Au₂PtBa₄ (C2/m, No. 12) was studied in DFT (r2SCAN), where its reflectivity at 450 nm equals 14 %, its reflectivity at 550 nm equals 52 %, its reflectivity at 633 nm equals 55 % and its reflectivity at 650 nm equals 56 %.
Co₃TbB₂ (P6/mmm, No. 191) was studied in DFT (r2SCAN), where its reflectivity at 450 nm equals 47 %, its reflectivity at 550 nm equals 53 %, its reflectivity at 633 nm equals 55 % and its reflectivity at 650 nm equals 55 %.
Within DFT (r2SCAN), Mg₅Y₂ (Ibam, No. 72) is found to have a reflectivity at 450 nm of 51 %, a reflectivity at 550 nm of 65 %, a reflectivity at 633 nm of 70 % and a reflectivity at 650 nm of 70 %.
Au₅PtSr₆ (Cmmm, No. 65) was studied in DFT (r2SCAN), where its reflectivity at 450 nm equals 36 %, its reflectivity at 550 nm equals 37 %, its reflectivity at 633 nm equals 30 % and its reflectivity at 650 nm equals 33 %.
Within DFT (r2SCAN), ZnPdY (C2/m, No. 12) is found to have a reflectivity at 450 nm of 45 %, a reflectivity at 550 nm of 57 %, a reflectivity at 633 nm of 68 % and a reflectivity at 650 nm of 69 %.
Al₄ZnPd₂ (P4/mmm, No. 123) was studied in DFT (r2SCAN), where its reflectivity at 450 nm equals 59 %, its reflectivity at 550 nm equals 53 %, its reflectivity at 633 nm equals 48 % and its reflectivity at 650 nm equals 48 %.
τ-boride Ni₂₁Zr₂B₆ was studied in DFT (r2SCAN), where its reflectivity at 450 nm equals 52 %, its reflectivity at 550 nm equals 55 %, its reflectivity at 633 nm equals 55 % and its reflectivity at 650 nm equals 55 %.
Within DFT (r2SCAN), Sn₂In₃Mg₄ (P-1, No. 2) is found to have a reflectivity at 450 nm of 83 %, a reflectivity at 550 nm of 82 %, a reflectivity at 633 nm of 81 % and a reflectivity at 650 nm of 81 %.
Within DFT (r2SCAN), MgCo4Sn6 (I-42m) is found to have a reflectivity at 450 nm of 49 %, a reflectivity at 550 nm of 49 %, a reflectivity at 633 nm of 48 % and a reflectivity at 650 nm of 48 %.
CoUAs₂ (P4/nmm, No. 129) was studied in DFT (r2SCAN), where its reflectivity at 450 nm equals 51 %, its reflectivity at 550 nm equals 48 %, its reflectivity at 633 nm equals 53 % and its reflectivity at 650 nm equals 54 %.
Sn₄AlZn₃Ba₂ (P-4m2, No. 115) was studied in DFT (r2SCAN), where its reflectivity at 450 nm equals 60 %, its reflectivity at 550 nm equals 55 %, its reflectivity at 633 nm equals 55 % and its reflectivity at 650 nm equals 55 %.
Y₃LaTe₄ (Cmmm, No. 65) was studied in r²SCAN+rVV10, where its reflectivity at 450 nm equals 10 %, its reflectivity at 550 nm equals 24 %, its reflectivity at 633 nm equals 42 % and its reflectivity at 650 nm equals 45 %.
Within r²SCAN+rVV10, BiAg₂AsTe₄ (P2/m, No. 10) is found to have a reflectivity at 450 nm of 78 %, a reflectivity at 550 nm of 76 %, a reflectivity at 633 nm of 74 % and a reflectivity at 650 nm of 73 %.
SbSe (P-3m1, No. 164) was studied in r²SCAN+rVV10, where its reflectivity at 450 nm equals 62 %, its reflectivity at 550 nm equals 60 %, its reflectivity at 633 nm equals 56 % and its reflectivity at 650 nm equals 56 %.
Al₂Cu₂Sr (P4/nmm, No. 129) was studied in DFT (r2SCAN), where its reflectivity at 450 nm equals 64 %, its reflectivity at 550 nm equals 65 %, its reflectivity at 633 nm equals 74 % and its reflectivity at 650 nm equals 73 %.
Within DFT (r2SCAN), Ag₅Se₂F₂ (C2/m, No. 12) is found to have a reflectivity at 450 nm of 22 %, a reflectivity at 550 nm of 17 %, a reflectivity at 633 nm of 18 % and a reflectivity at 650 nm of 17 %.
Within DFT (r2SCAN), Ga₂AuSc₅ (I4/mcm, No. 140) is found to have a reflectivity at 450 nm of 37 %, a reflectivity at 550 nm of 44 %, a reflectivity at 633 nm of 56 % and a reflectivity at 650 nm of 57 %.
SnNbLa (P4/nmm, No. 129) was studied in DFT (r2SCAN), where its reflectivity at 450 nm equals 48 %, its reflectivity at 550 nm equals 54 %, its reflectivity at 633 nm equals 52 % and its reflectivity at 650 nm equals 52 %.
Ga₂PtRh₃ (Pmc2₁, No. 26) was studied in DFT (r2SCAN), where its reflectivity at 450 nm equals 58 %, its reflectivity at 550 nm equals 63 %, its reflectivity at 633 nm equals 65 % and its reflectivity at 650 nm equals 65 %.
Within DFT (r2SCAN), YCu8Ga4 (I4/mmm) is found to have a reflectivity at 450 nm of 52 %, a reflectivity at 550 nm of 61 %, a reflectivity at 633 nm of 67 % and a reflectivity at 650 nm of 69 %.
Within DFT (r2SCAN), Zr₂NiSe₄ (Cm, No. 8) is found to have a reflectivity at 450 nm of 35 %, a reflectivity at 550 nm of 36 %, a reflectivity at 633 nm of 36 % and a reflectivity at 650 nm of 36 %.
Within DFT (r2SCAN), Al₂ZnMg₃Y₃ (P-62m, No. 189) is found to have a reflectivity at 450 nm of 56 %, a reflectivity at 550 nm of 67 %, a reflectivity at 633 nm of 64 % and a reflectivity at 650 nm of 63 %.
tungsten diboride (Pmmn, No. 59) was studied in DFT (r2SCAN), where its reflectivity at 450 nm equals 46 %, its reflectivity at 550 nm equals 48 %, its reflectivity at 633 nm equals 49 % and its reflectivity at 650 nm equals 49 %.
Zr₃Sc₂ (R-3m, No. 166) was studied in DFT (r2SCAN), where its reflectivity at 450 nm equals 49 %, its reflectivity at 550 nm equals 52 %, its reflectivity at 633 nm equals 57 % and its reflectivity at 650 nm equals 57 %.
Zn₁₁CuY (C2/m, No. 12) was studied in DFT (r2SCAN), where its reflectivity at 450 nm equals 65 %, its reflectivity at 550 nm equals 60 %, its reflectivity at 633 nm equals 62 % and its reflectivity at 650 nm equals 62 %.
Within DFT (r2SCAN), Zn₃IrNi₂La₃ (P-62m, No. 189) is found to have a reflectivity at 450 nm of 53 %, a reflectivity at 550 nm of 53 %, a reflectivity at 633 nm of 59 % and a reflectivity at 650 nm of 60 %.
Within DFT (r2SCAN), Ag₂YCa (P4/mmm, No. 123) is found to have a reflectivity at 450 nm of 35 %, a reflectivity at 550 nm of 48 %, a reflectivity at 633 nm of 47 % and a reflectivity at 650 nm of 53 %.
Within DFT (r2SCAN), Re₂N (P6₃/mmc, No. 194) is found to have a reflectivity at 450 nm of 52 %, a reflectivity at 550 nm of 55 %, a reflectivity at 633 nm of 55 % and a reflectivity at 650 nm of 55 %.
CrIrGa2 (Fm-3m) was studied in DFT (r2SCAN), where its reflectivity at 450 nm equals 44 %, its reflectivity at 550 nm equals 44 %, its reflectivity at 633 nm equals 46 % and its reflectivity at 650 nm equals 46 %.
Within DFT (r2SCAN), BaAgAl2Sn (I4mm) is found to have a reflectivity at 450 nm of 58 %, a reflectivity at 550 nm of 57 %, a reflectivity at 633 nm of 56 % and a reflectivity at 650 nm of 55 %.
Au₆Pd₅Hf (Immm, No. 71) was studied in DFT (r2SCAN), where its reflectivity at 450 nm equals 55 %, its reflectivity at 550 nm equals 55 %, its reflectivity at 633 nm equals 60 % and its reflectivity at 650 nm equals 60 %.
zirconium trichloride (P6₃/mcm, No. 193) was studied in r²SCAN+rVV10, where its reflectivity at 450 nm equals 8 %, its reflectivity at 550 nm equals 32 %, its reflectivity at 633 nm equals 36 % and its reflectivity at 650 nm equals 37 %.